Computed values

formula, symmetry, system, method, average volume per atom [A^3/atom]
InGaAlN₃, "Pmm2, No. 25", "Pmm2 site ordering, fraction of unlike pairs = 20%", MACE-MPA-0 (machine-learned potential), 12.6